* Ba<sub>2</sub>ScZrO<sub>6</sub> (space group Fm-3m, no. 225): MACE-MPA-0 (machine-learned potential) arithmetic mean of the Voigt and Reuss shear moduli 56.97 GPa, Young's modulus (Voigt–Reuss–Hill average) 148.1 GPa, Hill-averaged Poisson ratio 0.300, longitudinal wave speed c<sub>L</sub> in a polycrystal 5.992 km s⁻¹, transverse wave speed c<sub>T</sub> in a polycrystalline solid 3.205 km s⁻¹, Θ<sub>D</sub> (elastic) 430.5 K